- hexagonal ReWS2Se2 (P-6m2, No. 187), +2% uniaxial strain along [1-100]: r2SCAN+rVV10 (remark: doubtful: it includes the strain energy of another functional's geometry) energy relative to the unstrained cell -1.018 meV/atom
- Ti2ZrVSi4 (Pmmm), on the lattice of Ti2TaVSi4: r2SCAN density of states within about 0.2 eV of the Fermi level 0.477 states/eV per atom
- BiSbCr2O6 (R3): rVV10+U net magnetic moment 0.6 μB per atom
- monoclinic HfTiIr2Si4 (Pm, No. 6), at 6 GPa: r2SCAN density of states within about 0.2 eV of the Fermi level 0.486 states/eV per atom